Q: What does r2SCAN+rVV10 give for TeO2F2 (No. 123)?
A: The mass density is 3.658 g/cm^3, the average nearest-neighbor distance ⟨d_NN⟩ is 1.852 Å, the lattice parameter a is 3.734 Å, the lattice parameter c is 6.434 Å and the average distance from the Te site to its 4 nearest neighbors is 1.854 Å.

Q: What does r2SCAN meta-GGA give for CuAuYMg (No. 216)?
A: The mass density is 7.997 g/cm^3, the average nearest-neighbor distance ⟨d_NN⟩ is 2.932 Å, the lattice parameter a is 6.771 Å and the average distance from the Au site to its 8 nearest neighbors is 2.932 Å.